Compound, Space group, Case, Functional, Remark, Result, experiment
hexagonal Sc3RuGa2Al3, P-62m, -, HISS, -, computed band gap 0.00 eV, -
rhombohedral AlBN2(11-20) surface, R3m, 7.1 Å film, SCAN+rVV10, -, ionization potential 5.05 eV, -
monoclinic CuBiO3(001) surface, P2_1/c, 12.6 Å film, HSE06, -, computed band gap 1.87 eV, -
monoclinic In5Sn2(001) surface, C2/m, 22.1 Å film, HSE06, doubtful: it includes the strain energy of another functional's geometry, surface energy 0.42 J/m2, -
tetragonal Y2Ag2Sn(100) surface, P4/mbm, 7.6 Å film, PBEsol, -, work function 3.37 eV, -
rhombohedral Zn3CdSTe3, R3m, -, r2SCAN, -, hole mass (harmonic mean over directions) 0.259 m_e; energy of mixing from Cd4STe3 and Zn4STe3 in the P-43m structure 12.14 meV/atom, -
trigonal Pd2Cu7(11-20) surface, P-31m, 6.8 Å film, HISS, -, density of states within about 0.2 eV of the Fermi level 0.262 states/eV per atom, -
trigonal CoPdSb2, P-3m1, "neutral palladium vacancy, 36-atom cell", PBEsol, -, density of states within about 0.4 eV of the Fermi level 0.618 states/eV per atom, -
hexagonal CrIr5(10-10) surface, P-62m, 8.1 Å film, HSE06, doubtful, work function 4.80 eV, -
orthorhombic InAlPAs(100) surface, Pmn2_1, 4.1 Å film, PET-OMat-S (machine-learned potential), -, surface energy 0.52 J/m2, -
Zr2Ti3C4N, Immm, -, PET-OMat-S (machine-learned potential), -, shear modulus (Hill average) 158.3 GPa; Young's modulus (Hill average) 388.1 GPa; highest zone-centre vibration of the computed cell 629.3 cm⁻¹; energy of mixing from Ti5C4N and Zr5C4N in the Immm structure 62.35 meV/atom; Poisson's ratio (Hill average) 0.226; longitudinal speed of sound in a polycrystal 8.839 km/s, -
ZrSe2I2, C2/m, "sheet, 4 layers", HSE03+SOC, -, ionization potential 5.99 eV, -
tetragonal In4As3Sb, P-4m2, "tin substituting for arsenic (site 2 of 2), 1 in 12", sX-LDA, doubtful, net spin moment of the cell 3 μB, -
Pb3O4, Pbam, "Se substituting for Pb (site 1 of 2), 1 in 12", HSE06, -, computed widest gap near the Fermi level 2.132 eV; computed gap between filled and empty levels 2.132 eV, "undoped Pb3O4 (red lead, P42/mbc): band gap = 2.14 eV"
La2Sn2O7 pyrochlore, -, "rhenium substituting for tin, 1 in 8", HSE06, -, computed widest gap near the Fermi level 2.224 eV; computed gap between filled and empty levels 2.224 eV; net spin moment of the cell 3 μB, "undoped La2Sn2O7 (cubic, Fd-3m): optical gap = 3.93 eV (hydrothermal powder, 13 nm crystallites, from absorption edge, UV-vis diffuse reflectance)"
tetragonal Ag2CuTaTe4, P-42m, "zinc substituting for copper, 1 in 4", DD-PBE0, -, computed widest gap near the Fermi level 0.964 eV; computed gap between filled and empty levels 0.570 eV; net spin moment of the cell 0.988 μB; largest spin moment on one atom 0.329 μB, -
ZnAl2O4 spinel, Fd-3m, "Sb substituting for Al, 1 in 16", HSE06, -, lattice constant a 8.161 Å; mean distance from the doped site to its 6 nearest neighbours 2.217 Å; change in volume per atom 2.991 %, -
SrMgAg5, -, "(100) film, about 7 Å thick, with Au for the outermost Ag", MVS, -, work function 4.02 eV, -
hexagonal Ru4Rh3(0001) surface, P6_3/m, 8.5 Å film, PBEsol, -, surface energy 2.79 J/m2, -
Nb3W2Mo, P4mm, "(110) surface, 9.0 Å film", r2SCAN, -, surface energy 2.79 J/m2, -
Cs2TlAs, Amm2, "(010) surface, 11.2 Å film", r2SCAN, -, ionization potential 1.80 eV, -
trigonal PtNiAgAl3(11-20) surface, P3m1, 8.6 Å film, PET-OMat-S (machine-learned potential), -, surface energy 1.21 J/m2, -
MnCoS2, P-4m2, "sheet, 1 layer", r2SCAN+D3(BJ), -, mean distance to the nearest neighbour 2.164 Å; height between the outermost atoms 2.463 Å; lattice constant a 3.558 Å, -
TiMnSb, Pnma, -, BEEF-vdW, doubtful, magnetic moment 0.68 μB/atom, -
trigonal HfTaC2, P3m1, "zirconium substituting for hafnium (site 1 of 3), 1 in 9", r2SCAN, -, lattice constant a 3.216 Å; lattice constant c 15.77 Å; mean distance from the doped site to its 6 nearest neighbours 2.317 Å; change in volume per atom 0.274 %, -
monoclinic Mg4Zn4S7Se, Pm, "neutral zinc vacancy (site 4 of 4), 32-atom cell", HSE06, -, computed widest gap near the Fermi level 1.767 eV; computed gap between filled and empty levels 0.992 eV; net spin moment of the cell 2 μB; largest spin moment on one atom 0.511 μB, -
monoclinic TiNbCN(001) surface, C2/m, 15.5 Å film, HSE06, -, density of states within about 0.2 eV of the Fermi level 0.287 states/eV per atom, -
Hf4Ti3C2N5, R3m, -, PBEsol, -, density of states within about 0.4 eV of the Fermi level 0.306 states/eV per atom, -
SrCaGe, F-43m, -, PET-OMat-S+D3(BJ) (machine-learned potential), -, lowest optical phonon at the zone centre (negative if imaginary) 141.2 cm⁻¹, -
rhombohedral La2FeAlO6, R-3, "neutral oxygen vacancy, 40-atom cell", r2SCAN, not the ground state, mean outward shift of the defect site's first shell of neighbours 0.040 Å; largest shift of a host atom 0.416 Å, -
rhombohedral Hf2RhAl3, R-3m, -, TASK, -, density of states within about 0.4 eV of the Fermi level 0.580 states/eV per atom, -
monoclinic In4Al4P5Sb3, Pm, "neutral aluminum vacancy (site 1 of 4), 64-atom cell, from the pure elements", AM05, doubtful: it includes the strain energy of another functional's geometry, formation energy 2.77 eV, -